Calculated properties

formula  case  method  remark  reaction energy with each species adsorbed separately [eV]
the reaction Al(CH3CH(CH2)CH3)(Me-amd)* → Al(CH3CH(CH2)CH3)* + Me-amd* on Al/Cu-terminated η2-CuAl(001) (axes b < c < a)  Me-amd: N,N'-dimethylacetamidinate  RPBE//rev-vdW-DF2  this method puts whole depositions too far uphill  -0.12
the reaction SiH2I2* → SiHI2* + H* on Co/Si-terminated CoSi(100) precovered with 2.6 acac per nm²  1.56 nm² cell, acac: acetylacetonate  r2SCAN+rVV10//rev-vdW-DF2  not checked against measurements; it may split as it lands; the slab's lower magnetic state isn't used  -0.28